DFT results

compound, symmetry, case, experiment, theory, remark, result
Rb3Mn4CuP4, "Amm2, orthorhombic", -, -, r²SCAN, -, volume 22.1 Å³/atom
LiNdSe2, "P-3m1, trigonal", -, -, r²SCAN+rVV10, -, volume 25.0 Å³/atom
PtBeSi, F-43m, -, -, r²SCAN, -, volume 14.3 Å³/atom
Cu2N2IBr, "Pmn21, orthorhombic", -, -, HSE06, -, calculated least direct gap 2.80 eV
CsRbAu2Cl6, I-4m2, -, -, r²SCAN+rVV10, -, volume 28.5 Å³/atom
antiperovskite La3AlN, "Pm-3m, cubic", -, -, r²SCAN+rVV10, -, magnetic moment 0.00 μB/atom
ScCo3BeB, P6/mmm, no spin, -, r²SCAN, -, density 6.28 g/cm³; cohesive energy 5.01 eV/atom; states at Fermi level 0.789 per eV per atom
HgO, Cmcm, -, -, QSGW, -, least direct gap by QSGW 3.85 eV
Pb3HgBr6, "P-3m1, trigonal", -, -, r²SCAN+rVV10, -, density 6.17 g/cm³; energy above competing phases 65 meV/atom; cohesive energy 2.78 eV/atom
Na2RuTaO6, "P21/c, monoclinic", -, -, r²SCAN, -, formation energy -2.14 eV/atom
Nd2Th3O9, I-4m2, -, -, HSE06, 4f levels left out, calculated least direct gap 4.33 eV
CaCu4Mn3O12, Im-3, -, -, r²SCAN, -, volume 9.7 Å³/atom
CoB (cobalt monoboride), "Cmcm, orthorhombic", -, "CoB (Pnma): band gap = 0 eV (a metal, no gap)", r²SCAN, -, calculated band gap 0.00 eV
BaMn2SiP, "I4mm, tetragonal", -, -, r²SCAN, -, density 4.78 g/cm³; energy above competing phases 82 meV/atom; cohesive energy 3.99 eV/atom; states at Fermi level 0.18 per eV per atom
LiMn3CrO8, "R3m, rhombohedral", -, -, r²SCAN, -, volume 10.3 Å³/atom
quaternary Heusler TaFeCoAl, -, -, -, r²SCAN, -, density 10.28 g/cm³; energy above competing phases 15 meV/atom; cohesive energy 5.62 eV/atom; states at Fermi level 0.26 per eV per atom
Pb2CoWO6 (lead cobalt tungstate), "C2/m, monoclinic", -, -, r²SCAN+U, -, density 9.78 g/cm³; energy above competing phases 18 meV/atom
CsInCl3, "Fm-3m, cubic", -, -, DD-r²SCANH with spin-orbit coupling, -, excess of the least direct gap over the band gap by DD-r2SCANH 0.62 eV
CrMnGaC, "P63mc, hexagonal", -, -, r²SCAN, -, formation energy -0.12 eV/atom
MnV2O7, "P63/m, hexagonal", -, -, "r²SCAN+U, at 300 K with vibrations", -, volume at 300 K with vibrations by r2SCAN+U 15.27 Å³ per atom
KPdSn4, "I4/mcm, tetragonal", -, -, r²SCAN, -, volume 30.0 Å³/atom
CuZnTaSe4, "I222, orthorhombic", -, -, vdW-DF-cx, -, density 5.99 g/cm³; energy above competing phases 100 meV/atom
CaSb2F12, "R-3, rhombohedral", -, -, r²SCAN+rVV10, -, calculated band gap 5.79 eV
NbTcO4, "P-421m, tetragonal", -, -, r²SCAN, -, largest atomic moment 0.98 μB; magnetisation 0.00 T; lead of parallel spins over the best other order -226 meV per magnetic atom